Compound & Symmetry & Case & Method & Remark & Result \\
\hline
monoclinic Al$_{7}$BN$_{8}$ & Cm & ruthenium replacing boron, ordered structure, atoms exchanged with the bulk elements & r²SCAN with HSE06 band edges & not converged with the cell's size; not checked against measurements & formation energy with Fermi level in mid gap 3.53 eV; most stable charge with Fermi level in mid gap 0.00 e \\
2H-MoS$_{2}$ & - & zirconium replacing molybdenum, chemical potentials referenced to the elemental phases & rev-vdW-DF2 with HSE06 band edges & not checked against measurements & formation energy with Fermi level in mid gap -1.10 eV; most stable charge with Fermi level in mid gap -2 e \\
zinc-blende ZnSe & F-43m & Ru on Zn's site, with the pure elements as reservoirs & rev-vdW-DF2 with HSE06 band edges & not checked against measurements & formation energy with Fermi level in mid gap 3.52 eV; most stable charge with Fermi level in mid gap 1 e \\
monoclinic ordered Ga$_{0.125}$Al$_{0.875}$N & Cm & ruthenium in an interstitial position, ordered structure, atoms exchanged with the bulk elements & r²SCAN with HSE06 band edges & a lower state may be missing; an unsure finite-size correction; not checked against measurements & formation energy with Fermi level in mid gap 7.58 eV; most stable charge with Fermi level in mid gap 2 e \\
Si & - & nitrogen in an interstitial position, chemical potentials referenced to the elemental phases & HSE & a lower state may be missing; not checked against measurements & formation energy with Fermi level in mid gap 1.57 eV; most stable charge with Fermi level in mid gap 0.00 e; formation energy with Fermi level at valence band top (charge +1) 1.07 eV; formation energy with Fermi level at valence band top (charge 0) 1.57 eV; formation energy with Fermi level at valence band top (charge -1) 2.42 eV \\
cristobalite-like GeSe$_{2}$ & I$\bar{4}$2d & aluminum replacing germanium, chemical potentials referenced to the elemental phases & HSE & a lower state may be missing; not checked against measurements & formation energy with Fermi level in mid gap -1.46 eV; most stable charge with Fermi level in mid gap -1 e; formation energy with Fermi level at valence band top (charge +1) -0.83 eV; formation energy with Fermi level at valence band top (charge -1) -0.22 eV \\
diamond (C) & - & substitutional ruthenium atom, chemical potentials referenced to the elemental phases & HSE & a hybrid suits this metal reservoir poorly; not checked against measurements & formation energy with Fermi level in mid gap 8.73 eV; most stable charge with Fermi level in mid gap 0.00 e; formation energy with Fermi level at valence band top (charge +1) 8.60 eV; formation energy with Fermi level at valence band top (charge 0) 8.73 eV; formation energy with Fermi level at valence band top (charge -1) 13.65 eV \\
wurtzite CdSe & - & cobalt replacing cadmium, chemical potentials referenced to the elemental phases & rev-vdW-DF2 with HSE06 band edges & not checked against measurements & formation energy with Fermi level in mid gap 1.44 eV; most stable charge with Fermi level in mid gap 0.00 e \\